{"compound": "cyclo[C(C(CH2)2)CHCHC(CH3)CHCH]* → cyclo[C(C(CH2)2)CCHC(CH3)CHCH]* + H* on Ru(10-15)", "method": "rev-vdW-DF2", "TS C···H distance (bond cleavage) [Å]": 1.50, "magnitude of the TS imaginary frequency with the slab atoms held fixed [cm⁻¹]": 820, "Bader charge on the adsorbate in the transition state (net) [e]": -1.04, "zero-point energy correction to the forward activation energy [eV]": -0.15}
{"compound": "Rh(acac)2(ad) + O(ad) → Rh(CH3C(O)CHC(CH2)O)(acac)(ad) + OH(ad) on the (211) face of rhodium", "system": "acac: acetylacetonate", "method": "rev-vdW-DF2", "remark": "the barrier may be too low, as DFT didn't follow the whole path", "TS C···H distance (bond cleavage) [Å]": 1.50, "transition-state H–O distance for the bond being formed [Å]": 1.15, "magnitude of the TS imaginary frequency with the slab atoms held fixed [cm⁻¹]": 929, "Bader charge on the adsorbate in the transition state (net) [e]": -1.30, "zero-point energy correction to the forward activation energy [eV]": -0.14}
{"compound": "elementary step cyclo[C(CH)CHCHCHCHCH]* + O* -> cyclo[C(C)CHCHCHCHCH]* + OH* on the Mo(110) surface", "method": "rev-vdW-DF2", "TS C···H distance (bond cleavage) [Å]": 1.56, "transition-state H–O distance for the bond being formed [Å]": 1.23, "magnitude of the TS imaginary frequency with the slab atoms held fixed [cm⁻¹]": 1444, "Bader charge on the adsorbate in the transition state (net) [e]": -2.52, "zero-point energy correction to the forward activation energy [eV]": -0.12}
{"compound": "decomposition of CH2N* into HCN* and H* over Ni/Si-terminated NiSi(010) (lattice constants ordered b < a < c)", "method": "rev-vdW-DF2", "TS C···H distance (bond cleavage) [Å]": 1.54, "magnitude of the TS imaginary frequency with the slab atoms held fixed [cm⁻¹]": 526, "Bader charge on the adsorbate in the transition state (net) [e]": -1.51, "zero-point energy correction to the forward activation energy [eV]": -0.19}
{"compound": "surface reaction CH3C(O)CHCCHC_ads → CH2C(O)CHCCHC_ads + H_ads on single-crystal Ir(111)", "method": "rev-vdW-DF2", "TS C···H distance (bond cleavage) [Å]": 1.46, "magnitude of the TS imaginary frequency with the slab atoms held fixed [cm⁻¹]": 789, "Bader charge on the adsorbate in the transition state (net) [e]": -0.80, "zero-point energy correction to the forward activation energy [eV]": -0.15}